DFT results

Crystal	Space group	System	Theory	Result
CuMg2InS4	I-42m, #121	temperature: 300	Boltzmann equation in PET-MAD, on a structure that the potential relaxed and DFT didn't	wave-like tunneling fraction of κ_L at 300 K from the Boltzmann transport equation with a machine learning potential 2.10 %; 4ph share of the total scattering rate of heat-carrying phonons at 300 K (phonon BTE with an ML potential) 16.7 %; Λ_50 at 300 K (phonon BTE, MLIP) 122.4 nm; 300 K lattice thermal conductivity (LTC) along a from the Peierls–Boltzmann equation using a machine-learned potential 8.96 W m-1 K-1; κ_lat along the b axis at 300 K from the phonon Boltzmann equation with a machine-learned potential 8.96 W m-1 K-1; lattice thermal conductivity along the c axis at 300 K (BTE, MLIP) 6.91 W m-1 K-1
PdTe5	P2/m, #10	-	r2SCAN meta-GGA	imaginary part of the interband dielectric function averaged over 800–2500 nm 65.9; volume-normalized absorption cross-section of a small spherical particle in water, averaged over λ = 700–1350 nm 1.8 μm² per μm³; volume-normalized absorption cross-section of a small spherical particle in water, averaged over λ = 400–700 nm 12.6 μm² per μm³
Al2SnO4	Ama2, #40	-	HSEsol	formation enthalpy -2.59 eV/atom
La3Ta2N6	I4/mmm, #139	-	r2SCAN, for the best-conducting or the mean polarisation	lowest plasmon excitation energy (polarization-averaged or polarized along the best-conducting direction) 1.20 eV
Y2CrSbO7	Imma	(001) surface	r2SCAN meta-GGA	surface energy γ 1.67 J m-2
(221) Sn3Te4 surface	Pm-3m, #221	-	r2SCAN meta-GGA	surface energy γ 0.05 J m-2
AlSiS	R-3m, #166	-	r2SCAN+rVV10	largest principal value of the r2SCAN BTE lattice thermal conductivity tensor at 300 K 41.86 W m-1 K-1
(102) Fe11Co5 surface	P4/mmm, #123	-	r2SCAN meta-GGA	surface energy γ 2.82 J m-2
SrBi3Fe3TiO12	R3, #146	-	r2SCAN+U	modulus of rigidity (G) 53 GPa; E 137 GPa
BiInS2	R-3m, #166	-	r2SCAN meta-GGA	atomic volume 26.2 Å³ per atom
Ac4P3S	Cmmm, #65	-	r2SCAN+rVV10	plasma frequency ω_p along a 3.37 eV; plasma frequency ω_p along b 3.33 eV; c-axis plasma energy ħω_p 3.38 eV; ħω_p (largest principal component) 3.38 eV
(001) Ag2GeS3 surface	P21/c, #14	-	r2SCAN meta-GGA	ionization potential 5.73 eV
(0001) InSb2Te4 surface	R-3m, #166	-	r2SCAN+rVV10	surface energy γ 0.17 J m-2
HfZr4C5	R-3m	-	r2SCAN meta-GGA	electron-phonon resistivity at 300 K 17.3 μΩ-cm
ScHfMo4	F-43m, #216	-	r2SCAN meta-GGA	formation enthalpy -0.07 eV/atom
Ba2MgSi2O7	P-421m	-	r2SCAN meta-GGA	formation enthalpy -3.22 eV/atom